Crystal	Symmetry	Case	Functional	Remark	Result
Mo	Im-3m	crystal surface cut parallel to the (12 5 5) plane, off-cut from (211), not reconstructed	r²SCAN+rVV10 on rescaled PBEsol geometries	not checked against measurements	surface energy per unit area 3.6 J/m²
non-crystalline In-Zn oxide of metal composition In:Zn = 1:1	-	In atom (bonded to 6 O at 2.05 to 2.60 Å), defect-free quenched configuration #1	LAK on r²SCAN geometries	such values missed their lab check, which had only other elements; a learned potential made the glass; the sign means little, as η is near 1	¹¹⁵In quadrupolar coupling constant C_Q 302 MHz
diamond cubic Si	Fd-3m	interstitial Zr, charge +1, spin 3/2, about Td symmetry, nucleus: Si with 4 Si at 2.35 to 2.36 Å, 6.1 Å from the atom with the most spin, mean of 24 alike	PBEsol on HSE06 geometries	the isotropic part lacks core polarization	²⁹Si isotropic hf coupling (A<sub>xx</sub> + A<sub>yy</sub> + A<sub>zz</sub>)/3 -2.21 MHz; b(²⁹Si) (A∥ = a + 2b) -0.34 MHz
gaseous GaMe2(OMe)	-	name: methoxodimethylgallium	ωB97X-D3(BJ)	-	zero-point vibrational energy 3.093 eV
polar orthorhombic (Pca21) Hf0.5Zr0.5O2 with Y on 6.25% of the cation sites, Gd on 6.25% of the cation sites and compensating vacancies on 3.12% of the O sites	-	stress-free, one quasi-random Hf14Zr14Y2Gd2O62 cell	DFT-PBEsol	not checked against measurements	Hill-averaged bulk modulus 200 GPa; G<sub>VRH</sub> 85 GPa
an extra Ru atom in amorphous Hf2Si2O5N2	-	charge +3, Fermi level at mid-gap, mean over cells' lowest sites	r²SCAN+rVV10 on r²SCAN geometries	not checked against measurements; a learned potential made the glass	formation energy with μ_Ru = E(bulk Ru) 4.02 eV; solution energy referenced to the isolated Ru atom -2.65 eV
α-cristobalite SiO<sub>2</sub>(101) with 4.9 Q³ silanols/nm²	-	C atom (in C12H15HfO; bonded to 3 H and C; one of 2 alike) of the adsorbed product of the step O-Hf(MeCp)2(OMe)* + H2O + H2O → O-Hf(MeCp)2(OH)* + MeOH + H2O (earlier: Hf(MeCp)2Me(OMe) binds at O-H and loses Me as CH4), surface coverage 0.61 nm⁻²	r²SCAN ΔSCF on r²SCAN+rVV10 geometries	its lab check passed, but had no case like this; the product may have lower forms	BE(C 1s) relative to E<sub>vac</sub> of the surface prior to adsorption (single-line experimental calibration) 290.70 eV
gas-phase dissociative ionization e⁻ + (CH2SiCl2)2 → C2H4Cl3Si2 (SMILES Cl[Si]1C[Si](Cl)(Cl)C1) + Cl⁺ + 2 e⁻	-	parent molecule: 1,1,3,3-tetrachloro-1,3-disilacyclobutane	B2GP-PLYP-D3(BJ)//ωB97X-D3(BJ)	not checked against measurements	thermochemical onset at 0 K 17.58 eV
β-Si<sub>3</sub>N<sub>4</sub>	P6<sub>3</sub>/m	B<sub>Si</sub>-C<sub>Si</sub>, ground-state configuration in each charge state	DFT-r2SCAN	the supercell may bias an open shell's anisotropy; not checked against measurements	lowest of the three principal elastic dipole components, charge +1, Fermi level pinned to the VBM (positive = lattice dilation) -32.7 eV; middle of the three eigenvalues of the elastic dipole P, charge state q = +1, Fermi level pinned at the VBM, P > 0 for expansion -14.8 eV; maximum principal elastic dipole, charge +1, E<sub>F</sub> − E<sub>VBM</sub> = 0 (positive for expansion) -3.7 eV
AlH3(NMe3) adsorbed on hydroxylated α-Al2O3(0001), with 15.3 bridging OH per nm²	-	molecular adsorption, coverage 0.73 nm⁻²	r²SCAN+rVV10	-	shortest adsorbate–surface Al–O distance 1.99 Å; largest change in Al-N bond length on adsorption 0.175 Å; largest change in Al-H bond length on adsorption 0.034 Å; largest change in C-N bond length on adsorption -0.011 Å
a-SrTiO<sub>3</sub>	-	reaction Ti-O + H2O → Ti-OH + H-O of one molecule with one Ti-O bond, at one 1.83 Å bond picked as typical, with the attacked Ti bonded to 5 O, and the leaving O to 2 Ti and 2 Sr at angles of 90°, 94° and 129° to the bond, at the transition state	r²SCAN+rVV10	a learned potential made the glass; other bonds change too; the attacked bond doesn't fully break	Bader charge on Ti at the site of attack 2.22 e; Bader effective charge of the departing O atom -1.29 e; Bader charge of the molecule-derived O -1.35 e; Bader charge of the transferred hydrogen 0.61 e
CH<sub>3</sub>CH<sub>2</sub>CH<sub>2</sub>CH(a) → CH<sub>3</sub>CH<sub>2</sub>CH<sub>2</sub>C(a) + H(a) on the Ru(10-11) facet	-	-	r²SCAN+rVV10//rev-vdW-DF2	the same calculation in rev-vdW-DF2 missed its lab check	reaction barrier measured from the adsorbed reactant 0.16 eV
a-Zr<sub>2</sub>Al<sub>2</sub>O<sub>7</sub>	-	reaction Al-O + NH3 → Al-NH2 + H-O of one molecule with one Al-O bond, reaction at Al in 6-fold O coordination, cleaving a representative 1.85 Å bond to O that is linked to 2 Al and 1 Zr at 111° and 114° to the cleaved bond	r²SCAN+rVV10	this method missed its lab check on reaction energies; a learned potential made the glass; other bonds change too; the search is unsure in glasses with a metal; the attacked bond doesn't fully break	energy change on reaction, starting from the free gas and the gas-free glass (negative when favoured) 1.42 eV
amorphous InGaZnO4	-	Zn atom (bonded to 4 O; 3.40 Å from the defect) at an O vacancy holding two H (charge +2; as one H on metal and a hydroxyl; the missing O was bonded to 3 In and 1 Zn; nearest metals In at 1.8 Å, Zn at 2.0 Å, In at 2.4 Å, In at 2.6 Å and Ga at 3.5 Å)	LAK on r²SCAN geometries	such values missed their lab check; a learned potential made the glass; includes a lasting rearrangement of the glass	⁶⁷Zn NMR quadrupolar coupling parameter C_Q 20.0 MHz
gas-phase dissociative ionization e⁻ + ZnH(hmds) → ZnH + hmds⁺ (rearranged) + 2 e⁻	-	hmds: bis(trimethylsilyl)amido	ωB97M-V//ωB97X-D3(BJ)	not checked against measurements	thermochemical onset at 0 K 9.60 eV
Gd-doped polar orthorhombic ZrO<sub>2</sub> (Pca2₁) with Gd on 6.25% of cation sites and charge-compensating vacancies on 1.56% of O sites	-	uniform cation-plane-crossing switching path through Pbcm (oxygen crosses), (001) film, ε<sub>biax</sub> = +2%, one quasirandom Zr<sub>30</sub>Gd<sub>2</sub>O<sub>63</sub> cell	DFT-r2SCAN	not checked against measurements	switching barrier E<sub>b</sub> 168.5 meV per formula unit; end-point energy difference of the switching path (final minus initial) at fixed dopant arrangement 13.7 meV per formula unit; half the switched polarization along c 71.7 μC cm⁻²
splitting of chemisorbed PH<sub>2</sub> into adsorbed PH and a hydrogen adatom on Al-terminated θ-CuAl<sub>2</sub>(001)	-	-	RPBE//rev-vdW-DF2	not checked against measurements	reaction energy with each species adsorbed separately -0.39 eV
amorphous WO3 with 4.1 OH per nm² (a model of tungsten's native oxide)	-	reaction [C4H12NSi]H* + Ru(EtCp)2 → [C4H12NSi]Ru(EtCp)* + EtCpH (Ru(EtCp)2 = bis(ethylcyclopentadienyl)ruthenium) at a full inhibitor layer of bis(dimethylamino)dimethylsilane (bound by SiMe2(NMe2)2 + 2 H* → SiC4H13N* + C2H7N; 2.0 per nm²), 1.46 nm² cell	rev-vdW-DF2//r²SCAN+rVV10	not checked against measurements; a structure isn't fully relaxed; from a constrained structure, not a true saddle; one patch of a glass that a learned potential made	transition-state energy relative to the separated reactants 3.99 eV; barrier height measured from the adsorbed state 4.69 eV
aminated monoclinic HfO2(001), with 3.8 bridging NH2 and 3.8 bridging OH per nm², after adsorbing 5.7 HCl per nm²	-	removal of one surface atom as H2O(g), 1.05 nm² cell	rev-vdW-DF2//r²SCAN+rVV10	not checked against measurements; a rebuilt layer, which a real surface needn't reach; an upper bound; the starting surface has a lower form	removal energy at the easiest site found, with any ligands taken from the surface 1.53 eV
an O vacancy with added S near the interface of amorphous SiO2 on amorphous InGaZnO4 (model 2)	-	0.5 Å into the amorphous InGaZnO4 from interface 1	HISS	one site in one model; includes a wider rearrangement of the stack; a lower structure may be missing; an unsure charge correction; not checked against measurements	E<sub>b</sub>(S) at E<sub>F</sub> = E<sub>V</sub> of a-InGaZnO<sub>4</sub> (vs. free S atom, E<sub>b</sub> > 0 means bound) 3.56 eV
otherwise H-covered 4H-SiC(000-1) with bilayer steps	-	reaction N2(g) → N2* (addition to dangling bonds; one N atom bonds to each site) at two neighbouring atoms of a step's edge (bare Si and bare Si), 2.62 nm² cell	transition-state theory on ωB97M-V//r²SCAN+rVV10	r2SCAN+rVV10 missed its lab check on barriers; a spin crossing wasn't calculated; a structure isn't fully relaxed; its electronic state is in doubt	log rate (base 10, s⁻¹ per free site) with the gas at 1 Torr as the initial state, at 1100 °C 2.7; log rate (base 10, s⁻¹ per free site) with the gas at 1 Torr as the initial state, at 1350 °C 2.9; log rate (base 10, s⁻¹ per free site) with the gas at 1 Torr as the initial state, at 1600 °C 3.1
a-MoO<sub>3</sub> with 4.1 OH/nm² (Mo native oxide model)	-	reaction O-H* + Mo(cht)(CO)3 → O-Mo(CO)3(cht·H)* (Mo(cht)(CO)3 = tricarbonyl(cycloheptatriene)molybdenum), 1.46 nm² supercell	r²SCAN+rVV10	not checked against measurements; one patch of a glass that a learned potential made	reaction energy to the adsorbed products relative to the separated reactants (annealed surface) -1.20 eV
a-In–Ga–Zn–O with cation ratio In:Ga:Zn = 1:2:1	-	O atom (bonded to 1 In and 3 Zn; 2.67 Å from the defect) at interstitial H (charge -1; as H on metal; nearest metals Ga at 1.7 Å, In at 2.1 Å, In at 2.4 Å, Zn at 2.8 Å and In at 3.0 Å)	DFT-r2SCAN	such values missed their lab check; a learned potential made the glass; usually not the lowest form at this charge; includes a lasting rearrangement of the glass	¹⁷O C_Q 1.66 MHz; η (EFG) 0.42
amorphous SiBCN network in which 8% of the atoms are hydrogen (simulation cell Si<sub>28</sub>B<sub>24</sub>N<sub>54</sub>C<sub>8</sub>H<sub>10</sub>)	-	reaction B-N + H2O → B-OH + H-N of one molecule with one B-N bond, reaction at one typical bond 1.49 Å long, with 2 N and 1 C around the attacked boron and 1 B and 2 Si around the outgoing nitrogen, whose remaining bonds lie 104° and 129° from the reacting bond	rev-vdW-DF2 on r²SCAN+rVV10 geometries	not checked against measurements; the glass is a bond-switching model; this glass's gap and easiest reactions may be those of defects	insertion energy of the intact molecule from the gas phase to a site beside the bond in the empty glass -0.71 eV